Calculated properties

BaScCuSe3 (space group P21/m)
functional: r²SCAN
unit-cell parameter a: 8.525 Å
cell parameter along the b axis: 4.050 Å
c-axis lattice parameter: 9.155 Å

NbMnAs (space group P-62m), (10-10) surface, 11.1 Å film
functional: r²SCAN
remark: not the ground state
density of states within about 0.2 eV of the Fermi energy: 0.592 states/eV per atom
electron spin polarization in an energy window around E_F: 4.09 %
largest local spin magnetic moment μ_spin: 4.165 μB

Ga2TeSe (space group P3m1, trigonal), 2D sheet, 1 layer thick
functional: PBE0@PBE
remark: doubtful
E_vac − E_VBM: 5.85 eV

trigonal cesium antimony chloride (space group P-3m1, trigonal), Hg at the Sb position (Hg_Sb), 1 in every 4 substituted
functional: WC
remark: doubtful
total magnetic moment per cell: 0.323 μB
largest local spin magnetic moment μ_spin: 0.063 μB

A15 Mo3Ir, Cu at the Ir position (Cu_Ir), 1 in every 8 substituted
functional: HSE06
density of states within about 0.4 eV of the Fermi energy: 0.800 states/eV per atom

Na3LiWO5 (space group P-1)
functional: HSE06
theoretical band-gap energy: 5.13 eV

RbCl2F (space group P4/mmm), (110) surface, 8.4 Å film
functional: EV93
electron affinity χ: 3.08 eV

LaZnSi (space group P63/mmc, hexagonal), neutral interstitial Si (Si_i), 36-atom cell, chemical potentials of the pure elements
functional: r²SCAN
defect formation energy: 1.07 eV

Zr2InAl (space group P4/mmm), (110) surface, 8.6 Å film
functional: r²SCAN+rVV10
E_vac − E_F: 3.90 eV

Sr2RuGa3 (space group P63/mmc, hexagonal)
functional: optB88-vdW
density of states within about 0.4 eV of the Fermi energy: 0.595 states/eV per atom

In4AlP2Sb3(010) (space group Cm, monoclinic), 6.5-Å-thick slab
functional: HSE06
average nearest-neighbor distance ⟨d_NN⟩: 2.566 Å
film thickness (nucleus to nucleus): 5.180 Å
smallest interatomic separation: 2.371 Å

CsRbPb2Bi2 (space group Imm2), (010) surface, 10.5 Å film
functional: N12
E_vac − E_VBM: 3.05 eV